Calculated properties

Task: estimate the LDA result for Co4Pt5Cu (P4/mmm) (+3% biaxial strain in the (001) plane).
Answer: energy relative to the unstrained cell 22.66 meV/atom and mean in-plane stress, positive in tension 8.746 GPa

Task: estimate the r²SCAN+D3(BJ) result for beta-oxygen (R-3m, no. 166).
Answer: largest spin moment on one atom 0.660 μB and energy relative to the C2/m structure 7.02 meV/atom